Simulation summary

Task: estimate the HSE06//r²SCAN+rVV10 result for reconstructed α-cristobalite SiO2(101) bearing NH2, after adsorption of 3.7 HCl/nm² (1.63 nm² cell) (remark: the surface is metastable, as it has a lower form).
Answer: valence band maximum of the slab's upper half relative to vacuum -7.31 eV and LUMO level of the upper half of the slab relative to vacuum -1.57 eV

Task: estimate the HSE06//r²SCAN+rVV10 result for H-passivated Ge(111) slab, one H per top Ge atom, with 6.4 H per square nanometre adsorbed on it (1.25 nm² cell) (remark: a rebuilt layer, which a real surface needn't reach; r2SCAN+rVV10 missed its lab check on level shifts).
Answer: valence band maximum of the slab's upper half relative to vacuum -4.78 eV and LUMO level of the upper half of the slab relative to vacuum -3.46 eV

Q: What does r²SCAN+rVV10 give for GaAs(110) + 13.3 H/nm² (adsorbed on the bare surface) (1.35 nm² cell) (remark: a rebuilt layer, which a real surface needn't reach; this method missed its lab check on level shifts)?
A: The valence band maximum of the slab's upper half relative to vacuum is -4.66 eV and the LUMO level of the upper half of the slab relative to vacuum is -2.90 eV.